First-principles data

According to TM, Rh2NiAl4 (space group R-3m) has a density of states N(E) averaged over approximately EF ± 0.2 eV of 0.292 states/eV per atom.
According to LDA, a Cd5SSe4(100) slab (space group Immm) (t_film = 7.9 Å) has a density of states N(E) averaged over approximately EF ± 0.2 eV of 0.068 states/eV per atom.
According to r²SCAN+SOC, a HfTi3C2N2(110) slab (space group P4mm) (t_film = 4.4 Å) has a density of states N(E) averaged over approximately EF ± 0.2 eV of 0.340 states/eV per atom.
According to r2SCAN, a (10-10) thin film of YNi2Ge (thickness t ≈ 10 Å (ordered-cell indices), Co substitution at the outermost Ni sites) has a density of states N(E) averaged over approximately EF ± 0.2 eV of 0.714 states/eV per atom, a spin polarization around the Fermi energy of -14.79 % and a maximum spin magnetic moment on a single atom of 1.753 μ_B.
At the r2SCAN level, Zr2SeTe3 (space group Pm) shows a density of states N(E) averaged over approximately EF ± 0.2 eV of 0.159 states/eV per atom.
At the PBEsol level, a Co2PtNi2Al5(110) slab (space group P4/mmm) (t_film = 6.0 Å) shows a density of states N(E) averaged over approximately EF ± 0.2 eV of 0.697 states/eV per atom.
At the r²SCAN+rVV10 level, a V8N(100) slab (space group P42/mnm) (t_film = 12.9 Å) shows a density of states N(E) averaged over approximately EF ± 0.2 eV of 1.030 states/eV per atom.
At the r2SCAN level, an AgCu(001) slab (space group P21/m) (t_film = 6.0 Å) shows a density of states N(E) averaged over approximately EF ± 0.2 eV of 0.260 states/eV per atom.
At the r2SCAN level, Ag5Al (space group P-3m1) shows a density of states N(E) averaged over approximately EF ± 0.2 eV of 0.254 states/eV per atom.
At the HSE06 level, a CaNiAl(010) slab (space group Pbcm) (t_film = 11.2 Å) shows a density of states N(E) averaged over approximately EF ± 0.2 eV of 0.357 states/eV per atom.
According to HSE06, MgPtGa3 (space group I4mm) has a density of states N(E) averaged over approximately EF ± 0.2 eV of 0.286 states/eV per atom.
At the r²SCAN-L level, a sheet of PdNb2S2Se4 (space group C2/m) (2 layers) shows a density of states N(E) averaged over approximately EF ± 0.2 eV of 0.163 states/eV per atom.
At the LDA level, a TaPd(101) slab (space group P4/mmm) (t_film = 11.5 Å) shows a density of states N(E) averaged over approximately EF ± 0.2 eV of 0.990 states/eV per atom.
At the rVV10 level, a nanosheet of Zr4TaS10 (space group C2/m) (layer number N = 1) shows a density of states N(E) averaged over approximately EF ± 0.2 eV of 0.323 states/eV per atom.
According to TM, a TiPt5(100) slab (space group Cmmm) (t_film = 7.7 Å) has a density of states N(E) averaged over approximately EF ± 0.2 eV of 0.829 states/eV per atom.
According to BEEF-vdW, a Ti3V2N4(001) slab (space group C2/m) (t_film = 6.2 Å) has a density of states N(E) averaged over approximately EF ± 0.2 eV of 0.798 states/eV per atom.